formula  space group  system  functional  result
Ca7BiCu16O32  P-4  -  r2SCAN+U  calculated VBM–CBM gap 0.00 eV
La16Ti15ReGe16  I-42m, no. 121  -  r2SCAN meta-GGA  modulus of rigidity 39 GPa; Young modulus 97 GPa
SnGe9  I-4, no. 82  -  r2SCAN+rVV10  modulus of rigidity 51 GPa; Young modulus 122 GPa
Ti2NbWC4  P63/mmc  (10-10) surface  r2SCAN meta-GGA  work function 3.94 eV
Zr3WC4  Cmmm, no. 65  -  r2SCAN meta-GGA  magnetization M 0.00 μ_B/atom
Cd3V2O8  P4_332, no. 212  -  r2SCAN+U  calculated smallest direct gap 3.22 eV
(1-20) Na4Fe5O10 surface  P-1, no. 2  -  r2SCAN+U+rVV10  VBM depth below vacuum 4.75 eV
(10-13) Tl2Te surface  P-3m1, no. 164  -  r2SCAN+rVV10  surface formation energy 0.33 J/m²
NaBe4P3  Cmcm, no. 63  -  r2SCAN meta-GGA  density 2.28 g/cm^3; energy above the lowest-energy combination of other phases -21 meV atom⁻¹; atomisation energy per atom 3.75 eV atom⁻¹
BaSiH4  Pnma, no. 62  -  G0W0 from r2SCAN (with r2SCAN's spin-orbit coupling added)  calculated G0W0+SOC direct band gap 3.11 eV; calculated energy difference between the lowest direct and fundamental quasiparticle gaps (G₀W₀ including spin–orbit coupling) 0.00 eV
In3GaSeS5  P3m1, no. 156  -  r2SCAN meta-GGA  magnetization M 0.00 μ_B/atom
BaSnO  P4/nmm, no. 129  -  r2SCAN+rVV10  bulk modulus 50 GPa
LiMg2Ni  Fm-3m  -  r2SCAN meta-GGA  calculated VBM–CBM gap 0.00 eV
La2CrO6  C2/c, no. 15  -  r2SCAN meta-GGA  magnetization M 0.00 μ_B/atom
NdNiSi2  Cmcm, no. 63  -  r2SCAN meta-GGA  bulk modulus 123 GPa
Cs6PtGa4S10  P-1  -  r2SCAN meta-GGA  mean atomic volume 31.9 Å3/atom